Simulation summary

r2SCAN run on Pt3Cd2Cu (P-3m1) finished: resistivity from phonons at 300 K (in the basal plane) = 7.197 μΩ cm, resistivity from phonons at 300 K (along c) = 7.606 μΩ cm, electron-phonon coupling constant λ = 0.269, electrons' mean free path at 300 K = 13.54 nm
r2SCAN run on Ti5VC6 (P-3m1) finished: resistivity from phonons at 300 K (in the basal plane) = 47.65 μΩ cm, resistivity from phonons at 300 K (along c) = 48.29 μΩ cm, electron-phonon coupling constant λ = 0.558, electrons' mean free path at 300 K = 5.250 nm
r2SCAN run on Zr3ON (R32) finished: resistivity from phonons at 300 K (in the basal plane) = 101.8 μΩ cm, resistivity from phonons at 300 K (along c) = 65.20 μΩ cm, electron-phonon coupling constant λ = 0.489, electrons' mean free path at 300 K = 3.086 nm
PBEsol run on CaAgCu (P4/nmm), on the lattice of CaMgCu finished: resistivity from phonons at 300 K (in the basal plane) = 7.490 μΩ cm, resistivity from phonons at 300 K (along c) = 20.61 μΩ cm, electron-phonon coupling constant λ = 0.161, electrons' mean free path at 300 K = 20.26 nm
PBEsol run on Sc2PSe (P4/mmm), on the lattice of Sc2AsSe finished: resistivity from phonons at 300 K (in the basal plane) = 20.64 μΩ cm, resistivity from phonons at 300 K (along c) = 19.89 μΩ cm, electron-phonon coupling constant λ = 0.323, electrons' mean free path at 300 K = 7.415 nm
PBEsol run on Sc6Al2CN (Fm-3m), -1.2% uniaxial strain along [111] finished: resistivity from phonons at 300 K (in the basal plane) = 21.73 μΩ cm, resistivity from phonons at 300 K (along c) = 21.72 μΩ cm, electron-phonon coupling constant λ = 0.105, electrons' mean free path at 300 K = 14.41 nm
PBEsol run on Sc2S (P-3m1), on the lattice of Sc2Se finished: resistivity from phonons at 300 K (in the basal plane) = 60.26 μΩ cm, resistivity from phonons at 300 K (along c) = 54.27 μΩ cm, electron-phonon coupling constant λ = 0.280, electrons' mean free path at 300 K = 3.602 nm
r2SCAN run on Y3Zn2Ga (P-3m1) finished: resistivity from phonons at 300 K (in the basal plane) = 43.10 μΩ cm, resistivity from phonons at 300 K (along c) = 47.89 μΩ cm, electron-phonon coupling constant λ = 0.401, electrons' mean free path at 300 K = 4.338 nm
r2SCAN run on YAlGa (P-6m2), on the lattice of YAlSi finished: resistivity from phonons at 300 K (in the basal plane) = 15.26 μΩ cm, resistivity from phonons at 300 K (along c) = 31.21 μΩ cm, electron-phonon coupling constant λ = 0.357, electrons' mean free path at 300 K = 8.481 nm
r2SCAN run on Ti3Zn2Al (P4/mmm) finished: resistivity from phonons at 300 K (in the basal plane) = 25.31 μΩ cm, resistivity from phonons at 300 K (along c) = 48.06 μΩ cm, electron-phonon coupling constant λ = 0.448, electrons' mean free path at 300 K = 4.234 nm
PBEsol run on Ti4C (I41/amd) (remark: doubtful) finished: resistivity from phonons at 300 K (in the basal plane) = 192.1 μΩ cm, resistivity from phonons at 300 K (along c) = 106.5 μΩ cm, electron-phonon coupling constant λ = 0.979, electrons' mean free path at 300 K = 0.959 nm
r2SCAN run on BaLaSi2Ge2 (P-3m1) finished: resistivity from phonons at 300 K (in the basal plane) = 46.29 μΩ cm, resistivity from phonons at 300 K (along c) = 163.7 μΩ cm, electron-phonon coupling constant λ = 1.089, electrons' mean free path at 300 K = 3.098 nm